| Compound | Theory | Remark | E<sub>b</sub> (positive = bound) for neutral defects [eV] |
|---|---|---|---|
| Ti_Mo–H_ad complex in free-standing monolayer 2H-MoS<sub>2</sub> | DFT-HSE06 | the same atoms are lower as another defect; not checked against measurements | 1.57 |
| vacancy of S beside a vacancy of S across the layer in free-standing monolayer 2H-WS2 | DFT-HSE06 | not checked against measurements | 0.17 |
| Mo-site Zr paired with a neighbouring Se vacancy in free-standing ML 2H-MoSe<sub>2</sub> | DFT-HSE06 | not checked against measurements | 0.36 |
| Cr_W–H_ad complex in free-standing monolayer 2H-WSe<sub>2</sub> | r2SCAN+rVV10 | the same atoms are lower as another defect; not checked against measurements | 1.00 |